First-principles data

Ba4NiSbO8 in Cmmm
functional: r²SCAN+U
maximum spin polarization of the current over all directions: 0.0 %
largest altermagnetic splitting between spin-up and spin-down bands: 0.00 eV
avg. altermagnetic splitting ΔE_avg: 0.000 eV

Ca2CrRuO6 in P21/c
functional: DFT (r2SCAN)
maximum spin polarization of the current over all directions: 0.0 %
largest altermagnetic splitting between spin-up and spin-down bands: 0.00 eV
avg. altermagnetic splitting ΔE_avg: 0.000 eV
altermagnetic (AM) stabilisation energy ΔE = min(E_non-AM) − min(EAM): -24.9 meV per magnetic atom

ruthenium oxide Ru2O5 in C2/c
functional: DFT (r2SCAN)
maximum spin polarization of the current over all directions: 32 %
largest altermagnetic splitting between spin-up and spin-down bands: 0.37 eV
avg. altermagnetic splitting ΔE_avg: 0.087 eV
altermagnetic (AM) stabilisation energy ΔE = min(E_non-AM) − min(EAM): 1.3 meV per magnetic atom

copper manganese tungsten oxide CuMnWO6 in P-421m
functional: DFT (r2SCAN)
maximum spin polarization of the current over all directions: 0.0 %
largest altermagnetic splitting between spin-up and spin-down bands: 0.00 eV
avg. altermagnetic splitting ΔE_avg: 0.000 eV
altermagnetic (AM) stabilisation energy ΔE = min(E_non-AM) − min(EAM): -3.1 meV per magnetic atom

Mn2O(AsO4) in C2/c
functional: r²SCAN+U
maximum spin polarization of the current over all directions: 0.0 %
largest altermagnetic splitting between spin-up and spin-down bands: 0.00 eV
avg. altermagnetic splitting ΔE_avg: 0.000 eV
altermagnetic (AM) stabilisation energy ΔE = min(E_non-AM) − min(EAM): -0.1 meV per magnetic atom

lithium neodymium ruthenium oxide LiNd2RuO6 in P21/c
functional: DFT (r2SCAN)
maximum spin polarization of the current over all directions: 0.0 %
largest altermagnetic splitting between spin-up and spin-down bands: 0.00 eV
avg. altermagnetic splitting ΔE_avg: 0.000 eV
altermagnetic (AM) stabilisation energy ΔE = min(E_non-AM) − min(EAM): -0.6 meV per magnetic atom

Na6FeCl8 in Fm-3m
functional: r²SCAN+U
maximum spin polarization of the current over all directions: 0.0 %
largest altermagnetic splitting between spin-up and spin-down bands: 0.00 eV
avg. altermagnetic splitting ΔE_avg: 0.000 eV

VFeSiO5 in C2/c
functional: r²SCAN+U
maximum spin polarization of the current over all directions: 0.0 %
largest altermagnetic splitting between spin-up and spin-down bands: 0.00 eV
avg. altermagnetic splitting ΔE_avg: 0.000 eV
altermagnetic (AM) stabilisation energy ΔE = min(E_non-AM) − min(EAM): -1.7 meV per magnetic atom

Mn2O4H in Cc
functional: r²SCAN+U
maximum spin polarization of the current over all directions: 0.0 %
largest altermagnetic splitting between spin-up and spin-down bands: 0.00 eV
avg. altermagnetic splitting ΔE_avg: 0.000 eV
altermagnetic (AM) stabilisation energy ΔE = min(E_non-AM) − min(EAM): -51.9 meV per magnetic atom

chromium vanadium fluoride Cr2VF6 in P21/c
functional: r²SCAN+U
maximum spin polarization of the current over all directions: 0.0 %
largest altermagnetic splitting between spin-up and spin-down bands: 0.00 eV
avg. altermagnetic splitting ΔE_avg: 0.000 eV
altermagnetic (AM) stabilisation energy ΔE = min(E_non-AM) − min(EAM): -3.6 meV per magnetic atom

manganese vanadium fluoride MnVF6 in P42nm
functional: r²SCAN+U
maximum spin polarization of the current over all directions: 0.0 %
largest altermagnetic splitting between spin-up and spin-down bands: 0.00 eV
avg. altermagnetic splitting ΔE_avg: 0.000 eV
altermagnetic (AM) stabilisation energy ΔE = min(E_non-AM) − min(EAM): -3.7 meV per magnetic atom

strontium calcium cobalt oxide SrCaCo2O5 in Pmc21
functional: DFT (r2SCAN)
maximum spin polarization of the current over all directions: 0.0 %
largest altermagnetic splitting between spin-up and spin-down bands: 0.00 eV
avg. altermagnetic splitting ΔE_avg: 0.000 eV
altermagnetic (AM) stabilisation energy ΔE = min(E_non-AM) − min(EAM): -183.7 meV per magnetic atom